DFT results

Within HSE06, MnP-type palladium monosilicide (-2.4% (100) biaxial strain) (remark: doubtful) is found to have a ΔE vs. the undeformed cell of 16.97 meV atom⁻¹.
Within PBEsol, rocksaline MgMoN<sub>2</sub> (+2% [0001] uniaxial strain) is found to have a ΔE vs. the undeformed cell of 5.623 meV atom⁻¹ and a uniaxial stress (tension positive) of 9.863 GPa.
Within PET-OMAD-S (machine-learned potential), TiMo2TaSi4 (Pmm2) (-3% uniaxial strain along [010]) is found to have a ΔE vs. the undeformed cell of 7.216 meV atom⁻¹ and a uniaxial stress (tension positive) of -4.752 GPa.
Within r2SCAN+D3(BJ), zinc-blende indium phosphide (F-43m, No. 216) (shear strain of +1.8% between the [001] and [110] directions) is found to have a ΔE vs. the undeformed cell of 1.201 meV atom⁻¹ and a τ of 0.841 GPa.
Cd<sub>3</sub>Hg<sub>2</sub>SeTe<sub>4</sub> (R3m, No. 160) (-0.8% (10-10) biaxial strain) was studied in SevenNet-0 (machine-learned potential), where its ΔE vs. the undeformed cell equals 0.647 meV atom⁻¹ and its average of the two in-plane principal stresses (tension taken as positive) equals -0.365 GPa.
Bi2Ti4O11 (C2/m) (-0.5% uniaxial strain along [010]) was studied in PBEsol, where its ΔE vs. the undeformed cell equals 0.227 meV atom⁻¹ and its uniaxial stress (tension positive) equals -1.168 GPa.
Within PBEsol, Ag2AlBS4 (I-4) (-1.5% biaxial strain in the (001) plane) is found to have a ΔE vs. the undeformed cell of 2.284 meV atom⁻¹ and an average of the two in-plane principal stresses (tension taken as positive) of -1.371 GPa.
Within PBEsol, CsRbH<sub>2</sub>S<sub>2</sub> (Pm, No. 6) (+1.5% (100) biaxial strain) is found to have a ΔE vs. the undeformed cell of 0.679 meV atom⁻¹ and an average of the two in-plane principal stresses (tension taken as positive) of 0.263 GPa.